First-principles data

| compound | symmetry | system | method | remark | ΔH_f [eV per atom] | measured |
|---|---|---|---|---|---|---|
| Fe2 Ni3 Pd1 Pt2 | Pmm2, no. 25 | - | DFT (r2SCAN) | doubtful: it includes the strain energy of another functional's geometry | -0.20 | - |
| lithium bismuthate | R3c, no. 161 | - | LAK | doubtful: it includes the strain energy of another functional's geometry | -1.37 | - |
| Ge1 Ni1 Se2 | P4mm, no. 99 | - | rVV10 | - | 0.00 | - |
| Ga4PAs3 | Amm2 | - | DFT (LDA) | - | -0.35 | - |
| TaWSe2Te2 | P-6m2 | - | r²SCAN+rVV10 | doubtful: it includes the strain energy of another functional's geometry | -0.50 | - |
| B3 N4 Sc1 | P4̄3m, no. 215 | - | DFT (PBEsol) | - | -0.80 | - |
| As1 I1 Mo1 | P6̄m2, no. 187 | - | DFT (r2SCAN) | doubtful: it includes the strain energy of another functional's geometry | 0.21 | - |
| pyrite-type CdS₂ | - | - | MACE-MPA-0+D3(BJ) (machine-learned potential) | - | -0.47 | - |
| Al3 As4 In2 Sb1 | Cm, no. 8 | - | MACE-MPA-0 (machine-learned potential) | - | -0.31 | - |
| Al1 La2 Ni1 O6 | R3̄, no. 148 | - | rSCAN | doubtful: it includes the strain energy of another functional's geometry | -3.06 | - |
| GeF2 | P212121 | - | DFT (PBEsol) | - | -2.07 | formation enthalpy = -157.35 kcal/mol (298 K) |
| Ga3 In1 O6 | R3̄, no. 148 | R-3 order with 50% unlike pairs | PBE+D3(BJ) | doubtful: it includes the strain energy of another functional's geometry | -1.79 | - |
| Ni3 O6 W1 | R3, no. 146 | - | PBE+U | - | -1.63 | - |
| Br1 Mn1 N1 | P6̄m2, no. 187 | - | DFT (r2SCAN) | not the ground state; doubtful: it includes the strain energy of another functional's geometry | -0.47 | - |
| ZrYAg6 | R-3m | - | DFT (PBEsol) | - | -0.12 | - |
| Ir2 Pt1 Ru1 Si4 | Pm, no. 6 | - | MACE-MPA-0 (machine-learned potential) | - | -0.69 | - |
| Al2SeS | P-3m1 | - | revPBE+D3(BJ) | - | -0.79 | - |
| Hg1 S2 Zn1 | P4/mmm, no. 123 | - | DFT (PBE) | - | -0.17 | - |
| As1 B2 N1 | P6̄m2, no. 187 | - | r²SCAN+rVV10 | - | 0.62 | - |
| Al7 Co1 Ti4 | Pmmm, no. 47 | - | DFT (PBEsol) | not the ground state; doubtful: it includes the strain energy of another functional's geometry | -0.40 | - |
| Al1 Ir1 Ru1 Ti1 | P4mm, no. 99 | - | DFT (PBE) | - | -0.89 | - |
| Pt2 S6 Ti1 | P3̄m1, no. 164 | - | DFT (PBE) | doubtful: it includes the strain energy of another functional's geometry | -0.68 | - |
| C2 Ga1 Ta1 | P3m1, no. 156 | - | revPBE | - | 0.33 | - |
| Ba3 Hf2 O9 Zr1 | Cmmm, no. 65 | - | DFT (r2SCAN) | doubtful: it includes the strain energy of another functional's geometry | -3.62 | - |